First-principles data

1. Y6PSe3S2 (C2/m, #12): r²SCAN nearest-neighbour bond length d(Y–P) 2.72 Å, nearest-neighbour bond length d(Y–S) 2.76 Å, nearest-neighbour bond length d(Y–Se) 2.92 Å
2. lead aluminum oxide (PbAl2O5) (Cmcm, #63): r²SCAN nearest-neighbour bond length d(Al–O) 1.83 Å, nearest-neighbour bond length d(Pb–O) 2.06 Å
3. C5H5CoN5O3 (P-1): r2SCAN+rVV10 nearest-neighbour bond length d(O–H) 0.98 Å, nearest-neighbour bond length d(C–H) 1.08 Å, first-neighbor distance r(N–N) 1.15 Å, nearest-neighbour bond length d(C–O) 1.24 Å, nearest-neighbour bond length d(C–N) 1.33 Å, nearest-neighbour bond length d(Co–N) 2.08 Å
4. Ti3Fe2Be intermetallic (P4/mmm, #123): r²SCAN nearest-neighbour bond length d(Ti–Fe) 2.53 Å, nearest-neighbour bond length d(Ti–Be) 2.54 Å
5. CsSrCrO4 (P21/m): r2SCAN+U nearest-neighbour bond length d(Cr–O) 1.70 Å, nearest-neighbour bond length d(Sr–O) 2.51 Å, nearest-neighbour bond length d(Cs–O) 3.13 Å
6. Y(OH)3 (yttrium(III) hydroxide) (R-3, #148): r²SCAN nearest-neighbour bond length d(O–H) 0.98 Å, nearest-neighbour bond length d(Y–O) 2.26 Å
7. Na3SrEu2Bi3 intermetallic (Amm2, #38): r2SCAN+rVV10 nearest-neighbour bond length d(Na–Bi) 3.13 Å, nearest-neighbour bond length d(Eu–Bi) 3.43 Å, nearest-neighbour bond length d(Sr–Bi) 3.50 Å
8. α-lithium praseodymium double tungstate: r²SCAN nearest-neighbour bond length d(W–O) 1.75 Å, nearest-neighbour bond length d(Li–O) 1.93 Å, nearest-neighbour bond length d(Pr–O) 2.44 Å
9. lanthanum rhodium germanide (LaRhGe) (I4_1md, #109): r²SCAN nearest-neighbour bond length d(Rh–Ge) 2.45 Å, nearest-neighbour bond length d(La–Rh) 3.11 Å
10. CeCdCl6 (C2/m): r2SCAN+rVV10 nearest-neighbour bond length d(Ce–Cl) 2.60 Å, nearest-neighbour bond length d(Cd–Cl) 2.62 Å
11. Mn2In9 intermetallic (P2_1/c, #14): r²SCAN nearest-neighbour bond length d(Mn–In) 2.80 Å
12. Ag(BF4)3 (R3c, #161): r²SCAN nearest-neighbour bond length d(B–F) 1.33 Å, nearest-neighbour bond length d(Ag–F) 2.11 Å